First-principles data

monoclinic As1 Ba1 Pt3 (C2/c, monoclinic) | DFT-r2SCAN | density of states within about 0.4 eV of the Fermi energy: 0.441 states/eV per atom